Calculations on the cleavage of NH* to H* + N* on Mo(110) predosed to a coverage of 7.1 NH/nm² (simulation cell of 1.12 nm² in the surface plane) with harmonic transition-state theory on optB88-vdW//rev-vdW-DF2 (remark: the same calculation in rev-vdW-DF2 missed its lab check on clean surfaces' barriers; the layer rearranges into a higher form than its reference, and a lower one may exist; the layer has a lower arrangement that the search missed; the search may have missed a lower arrangement of the layer) yield a 200 °C forward rate constant, log10(k/s⁻¹) of 1.6, a 300 °C forward rate constant, log10(k/s⁻¹) of 3.7 and a 400 °C forward rate constant, log10(k/s⁻¹) of 5.1.
With r2SCAN+rVV10, we obtain for a slab model of the monoclinic ZrO$_2$ (111) surface (P21/c, free-standing, 5 cation layers) (top and bottom surfaces each with 1 × (3 O exchanged for 2 N) per 49 Å² cell) (remark: not checked against measurements; the k-mesh can miss a band edge) an ionisation energy (mean of both faces) of 6.30 eV, a depth of the conduction band minimum below the vacuum level, averaged over both faces of 2.31 eV and a calculated VBM–CBM gap (counting any surface states) of 3.99 eV.
Calculations on a C atom (in C8H23N4Zr; bonded to 3 H and N; one of 7 alike) of reacted Zr(NMe2)4 (split into C8H23N4Zr (on W) and H (on W)) on pristine W(110) (θ = 0.88 nm⁻²) with r2SCAN ΔSCF on r2SCAN+rVV10 geometries (remark: not checked against measurements; other products may be lower) yield a C 1s XPS chemical shift vs. C bonded to 3 H and N in gas-phase Zr[N(CH3)2]4 (adsorbate-free surface work function added) of -0.43 eV, an initial-state part of the C 1s shift (relative to C bonded to 3 H and N in gaseous Zr(NMe2)4, after adding the adsorbate-free surface's work function) of 1.99 eV and a final-state (screening) part of the C 1s shift (relative to C bonded to 3 H and N in gaseous Zr(NMe2)4, after adding the adsorbate-free surface's work function) of -2.42 eV.
With rev-vdW-DF2//PBE0-D3(BJ), we obtain for the gas-phase reaction Al(CH3CH(CH3)O)I2 → AlHI2 + CH3C(CH3)O (remark: the same calculation in ωB97M-V missed its lab check on main-group barriers; the saddle lies below the separated products) an Eyring activation enthalpy at 298 K (single step) of 105.5 kJ mol⁻¹.
Calculations on the reaction MoF6 → MoF5* + F* at a full inhibitor layer of bis(dimethylamino)dimethylsilane (bound by SiMe2(NMe2)2 + H* → SiC4H12N* + C2H7N; 2.1 per nm²), less one molecule per cell, on a-SiO$_2$ with a surface OH coverage of 4.1 per nm² (lateral cell area: 1.45 nm²) with optB88-vdW//r2SCAN+rVV10 (remark: not checked against measurements; a product has no bond to the surface, and might desorb; one patch of a glass that a learned potential made; the reference layer relaxed to a lower form; the slab has a lower form) yield an E(adsorbed products) − E(separated reactants) of -0.96 eV.
Calculations on a top Hf atom (originally bonded to 6 F) carrying 3 C2H5 (the surface has 3 F fewer) on (100) HfF$_4$ (lateral cell area of 1.52 nm²) with r2SCAN+rVV10 yield a QTAIM charge of the Hf atom of 2.54 e, a Σq_Bader over the ligands of -1.48 e, an outward displacement of the Hf atom of 0.25 Å, a smallest bond length linking the hafnium atom to the surface of 2.13 Å and a no. of Hf-surface bonds left of 4.
With r2SCAN+rVV10//rev-vdW-DF2, we obtain for the surface reaction CHOH_ads → CH_ads + OH_ads at the Al/Ir-terminated (110) surface of IrAl (remark: not checked against measurements) a reaction energy for separately adsorbed reactants and products of -0.28 eV.
Calculations on the third transition state in the aqueous cleavage of the Si-N bond of Si(OSiH3)(NH2)2-NHSiH3 (a cluster model of silicon oxynitride) by water (3 further explicit waters, in pure water, associative path; at this point: H transfer) with ωB97M-V/SMD//B3LYP-D4 yield a Si(central)–N(leaving) Wiberg index of 0.41, an IAO charge on the central Si atom of 1.77 e and a charge of the departing N atom in the intrinsic atomic orbital basis of -0.95 e.
Calculations on C49 zirconium disilicide with PBEsol + Boltzmann transport (remark: the same calculation in r2SCAN missed its lab check) yield an a-axis electron mean free path at 295 K, ρλ/ρ$_{ph}$ of 17.0 nm, a b-axis electron mean free path at 295 K, ρλ/ρ$_{ph}$ of 13.2 nm, a phonon-limited electron mean free path at 295 K along the c axis, calculated as ρλ divided by the phonon-limited resistivity of 16.5 nm, a current-weighted average electronic mean free path in the a direction at 295 K of 19.0 nm, a current-weighted electron MFP along b at 295 K of 14.1 nm and a λ$_e$ along c (current-weighted, T = 295 K) of 18.2 nm.
Calculations on zinc blende GaN with Dy on 25% of the cation sites (stress-free, one quasi-random Ga36Dy12N48 cell) with r2SCAN+rVV10 yield an effective coordination number of gallium of 4.0, an average bond length of Ga of 1.968 Å, an effective coordination number of dysprosium of 4.0, an average bond length of Dy of 2.219 Å, an effective coordination number of nitrogen of 3.7 and an average bond length of N of 1.999 Å.
Calculations on gaseous Hf(NMe2)3(OEt) (name: tris(dimethylamido)(ethoxo)hafnium) with ωB97M-V//ωB97X-D3(BJ) yield a N 2p AO contribution to the ionized MO (vertical ionization) of 70 %, a H 1s AO contribution to the ionized MO (vertical ionization) of 18 %, a Hf 5d AO contribution to the ionized MO (vertical ionization) of 6 % and a r.m.s. radius of the orbital that loses an electron on vertical ionisation of 1.7 Å.
With harmonic transition-state theory on RPBE//rev-vdW-DF2, we obtain for the surface reaction CHOH_ads → COH_ads + H_ads on single-crystal Rh(211) (remark: no saddle, as the path falls straight to the products) a 200 °C forward rate constant, log10(k/s⁻¹) of 9.1, a 300 °C forward rate constant, log10(k/s⁻¹) of 9.9, a 400 °C forward rate constant, log10(k/s⁻¹) of 10.4 and a 300 °C reverse rate constant per site at unit coverages, log10(k/s⁻¹) of 5.4.
Calculations on SiI$_2$OC(CH$_3$)(CHC(CH$_3$)(O))* → acac* + SiI$_2$* on the Si-terminated CoSi$_2$(111) surface (acac: acetylacetonate) with r2SCAN+rVV10//rev-vdW-DF2 (remark: not checked against measurements) yield a reaction energy for separately adsorbed reactants and products of 0.64 eV.
Calculations on a substitutional Mn impurity at the C site in 3C-silicon carbide with HSE06 yield a d$_{NN}$(Mn–C) at q = +2 of 2.07 Å, a Mn displacement from the ideal lattice site, charge state +2 of 1.46 Å, a d$_{NN}$(Mn–Si) at q = +1 of 2.15 Å, a Mn displacement from the ideal lattice site, charge state +1 of 1.07 Å, a d$_{NN}$(Mn–Si) at q = 0 of 2.10 Å and a Mn displacement from the ideal lattice site, charge state 0 of 1.13 Å.
With r2SCAN-D4/SMD//B3LYP-D4, we obtain for Si nitride Si-N bond cleavage by HF + H$_3$O⁺ (Si(NH$_2$)$_2$F-NHSiH$_3$ cluster, water as solvent) (1 M pre-complexed etchant, +3 explicit H2O, associative route) (remark: this method missed its lab check; in ωB97M-V/SMD it lies below a neighboring minimum, so is no barrier from that side) a free energy of the third activated complex (H transfer) relative to the sum of the individual reactant free energies at 25 °C of -110.0 kJ mol⁻¹.
With HSE06 on r2SCAN+rVV10 geometries, we obtain for Sn-substituted anatase TiO$_2$ (3 Sn on Ti sites per 8 formula units) (single quasirandom configuration, fully relaxed at zero pressure) (remark: the same calculation in r2SCAN+rVV10 missed its lab check; these methods wrongly put other TiO2 phases below rutile) a total energy referenced to the rutile polymorph of -1.1 meV per formula unit.
Calculations on the aqueous equilibrium [SiF4(OH)]⁻ + HF ⇌ [SiF5(H2O)]⁻ with r2SCAN-D4/SMD//B3LYP-D4 with no outer waters (remark: not checked against measurements, and ωB97M-V/SMD's mean absolute error on binding constants is 8.1 log units) yield a decimal logarithm of the equilibrium constant K at 25 °C of 5.0.
Calculations on Pt on W's site in amorphous WN (mean over sites) with r2SCAN (remark: not checked against measurements; a learned potential made the glass; some hops end in hardly any well; some hops don't start from their lowest state; sites were chosen for an easy hop of the host's atom) yield an E$_m$ (hop into adjacent W vacancy) of 1.09 eV.
Calculations on the gas-phase reaction Ir(acac)3 → Ir(acac)2(CH3) + CH3C(O)CHCO (acac: acetylacetonate) with rev-vdW-DF2//PBE0-D3(BJ) (remark: not checked against measurements) yield a ΔH_298K of reaction of 208.2 kJ mol⁻¹.
With RPBE//rev-vdW-DF2, we obtain for Al(Me-amd)Cl* → Al(Me-amd)* + Cl* on the Al/Sc-terminated Al$_3$Sc(111) surface (Me-amd: N,N'-dimethylacetamidinate) (remark: this method puts whole depositions too far uphill) a reaction energy for separately adsorbed reactants and products of 0.32 eV.
Calculations on a parallel bilayer of SnS2 on H-MoTe2 midway between AbA BcA and AbA CaB stacking (sites lettered from the bottom, anions in capitals, strained to a common lattice) with LDA (remark: not checked against measurements; rough, as the gap is nearly or fully closed) yield an E$_{rel}$ (reference: AbA BcA stacking) of 43.01 meV per unit cell, a d$_{int}$ (distance between the layers' facing atomic planes) of 3.190 Å and a ΔV (top vacuum − bottom vacuum) of -173.7 mV.
With RPBE on r2SCAN geometries, we obtain for Ti-for-W substitution in amorphous W$_4$N (mean across local environments, one per site) (remark: not checked against measurements; a learned potential made the glass; other atoms move most in some hops; sites were chosen for an easy hop of the host's atom) an E$_m$ (hop into adjacent W vacancy) of 0.40 eV.
With rev-vdW-DF2, we obtain for Al–Cl bond scission on Al-terminated θ-CuAl$_2$(001) (Al(CH$_3$CH(CH$_2$)CH$_3$)2Cl* → Al(CH$_3$CH(CH$_2$)CH$_3$)2* + Cl*) an Al–Cl distance in the transition state, breaking bond of 3.21 Å, an abs(ν$_{imag}$) at the TS, rigid slab of 48 cm-1, a q$_{Bader}$(ads) at the TS of -0.72 e and a ΔE$_{ZPE}$‡ for the forward reaction of -0.03 eV.
Calculations on V_GaH_3 near the interface of amorphous HfO$_2$ on amorphous InGa$_3$Zn$_2$O$_8$ (in the amorphous InGa$_3$Zn$_2$O$_8$, 3.0 Å away from interface 1) with HSE06 (remark: one site in one model; a metastable level; includes a wider rearrangement of the stack; an unsure charge correction; this method missed its lab check) yield a +3/+2 CTL referenced to the VBM of amorphous InGa$_3$Zn$_2$O$_8$ of 1.87 eV and a +2/0 CTL referenced to the VBM of amorphous InGa$_3$Zn$_2$O$_8$ of 1.44 eV.